- Ni6IrSb (Fm-3m): r2SCAN meta-GGA (remark: the magnetic order is undecided) largest site-resolved magnetic moment 0.62 Bohr magnetons, magnetization 0.49 T, absolute spin polarisation at the Fermi level 62 %, lowest energy among non-FM spin configurations, referenced to FM 3 meV per magnetic atom
- Co4Pt3 (Cmmm): r2SCAN meta-GGA largest site-resolved magnetic moment 2.18 Bohr magnetons, magnetization 1.16 T, absolute spin polarisation at the Fermi level 62 %, lowest energy among non-FM spin configurations, referenced to FM 7 meV per magnetic atom
- CsCrSe (P4/nmm): r2SCAN+rVV10 largest site-resolved magnetic moment 3.82 Bohr magnetons, magnetization 0.00 T, lowest energy among non-FM spin configurations, referenced to FM -354.8 meV per magnetic atom
- SrSc3HfInCON (Cmcm): r2SCAN meta-GGA (remark: the magnetic order is undecided) largest site-resolved magnetic moment 0.07 Bohr magnetons, magnetization 0.04 T, absolute spin polarisation at the Fermi level 27 %, lowest energy among non-FM spin configurations, referenced to FM 2 meV per magnetic atom
- 4Hc-tantalum(IV) selenide: r2SCAN+rVV10 (remark: the magnetic order is undecided) largest site-resolved magnetic moment 0.40 Bohr magnetons
- Zn4Fe2Al3Ta3N12 (Pc): r2SCAN meta-GGA largest site-resolved magnetic moment 3.31 Bohr magnetons, magnetization 0.00 T, lowest energy among non-FM spin configurations, referenced to FM -40 meV per magnetic atom
- Ta5FeRu6 (Immm): r2SCAN meta-GGA largest site-resolved magnetic moment 2.97 Bohr magnetons, magnetization 0.00 T, absolute spin polarisation at the Fermi level 0.00 %, lowest energy among non-FM spin configurations, referenced to FM -31 meV per magnetic atom
- NaSc6RuI12 (P1): r2SCAN+rVV10 largest site-resolved magnetic moment 0.26 Bohr magnetons, magnetization 0.05 T
- ScMnSi (P-62m): SCAN largest site-resolved magnetic moment 3.36 Bohr magnetons, magnetization 0.00 T, absolute spin polarisation at the Fermi level 0.00 %, lowest energy among non-FM spin configurations, referenced to FM -79 meV per magnetic atom
- CsV4O10 (C2/m): r2SCAN meta-GGA (remark: the magnetic order is undecided) largest site-resolved magnetic moment 0.24 Bohr magnetons, magnetization 0.00 T, absolute spin polarisation at the Fermi level 0.00 %, lowest energy among non-FM spin configurations, referenced to FM -1 meV per magnetic atom
- Ga15RuON15 (Cm): r2SCAN meta-GGA largest site-resolved magnetic moment 2.17 Bohr magnetons, magnetization 0.00 T, lowest energy among non-FM spin configurations, referenced to FM -4 meV per magnetic atom
- Ni2Pt3 (P-1): r2SCAN meta-GGA largest site-resolved magnetic moment 1.11 Bohr magnetons, magnetization 0.00 T, absolute spin polarisation at the Fermi level 0.00 %, lowest energy among non-FM spin configurations, referenced to FM -5 meV per magnetic atom
- Ti2Bi (I4/mmm): r2SCAN+rVV10 (remark: the magnetic order is undecided) largest site-resolved magnetic moment 1.22 Bohr magnetons, magnetization 0.00 T, absolute spin polarisation at the Fermi level 0.00 %, lowest energy among non-FM spin configurations, referenced to FM -47 meV per magnetic atom
- TiMnCoNiSb2 (R3m): r2SCAN meta-GGA (remark: the magnetic order is undecided) largest site-resolved magnetic moment 3.92 Bohr magnetons, magnetization 0.46 T, absolute spin polarisation at the Fermi level 100 %, lowest energy among non-FM spin configurations, referenced to FM 2 meV per magnetic atom
- Nb2Ni3Si (P4332): r2SCAN meta-GGA largest site-resolved magnetic moment 0.53 Bohr magnetons, magnetization 0.42 T, absolute spin polarisation at the Fermi level 11 %, lowest energy among non-FM spin configurations, referenced to FM 31 meV per magnetic atom
- Cs2Co3Sb3 (P63/mcm): r2SCAN+rVV10 largest site-resolved magnetic moment 1.72 Bohr magnetons, magnetization 0.00 T, absolute spin polarisation at the Fermi level 0.00 %, lowest energy among non-FM spin configurations, referenced to FM -141 meV per magnetic atom